Calculated properties

compound, space group, theory, excess of the least direct gap over the band gap by DD-r2SCANH [eV]
Li2CuAlAs2, Ibam, DD-r²SCANH with spin-orbit coupling, 0.44
Cs2Te3, Cmc21, DD-r²SCANH with spin-orbit coupling, 0.04
PtN2, Pa-3, DD-r²SCANH with spin-orbit coupling, 0.30
SrV2O6, C2/m, DD-r²SCANH with spin-orbit coupling, 0.06
Zn(OH)I, Cc, DD-r²SCANH with spin-orbit coupling, 0.03
NaAsS2, P21/c, DD-r²SCANH with spin-orbit coupling, 0.06
chalcopyrite CuGaTe2, -, DD-r²SCANH with spin-orbit coupling, 0.00
K2AuP, Cmcm, DD-r²SCANH with spin-orbit coupling, 0.00
TlCl, I41/amd, DD-r²SCANH with spin-orbit coupling, 0.10
ordered Sr0.5Ca0.5TeO3, P21/c, DD-r²SCANH with spin-orbit coupling, 0.02
Na2MgSiO4, Pna21, DD-r²SCANH, 0.01
WMoTe4, P-6m2, DD-r²SCANH with spin-orbit coupling, 0.31